DFT results

HSE06 hybrid DFT predicts that silicon dioxide (SiO$_2$) (R32, rhombohedral) (under 5 GPa pressure) has a cell length a of 7.641 angstrom, a unit cell dimension c of 7.877 angstrom, a mass density of 2.254 g/cc, a mean nearest-neighbor separation of 1.601 angstrom, a shortest bond length from O to its first coordination sphere of 1.596 angstrom and a distance from O to its farthest first-shell neighbor of 1.611 angstrom. Experiment gives SiO2 (hexagonal quartz-like) at ambient pressure a density of 2.65 g/cm³.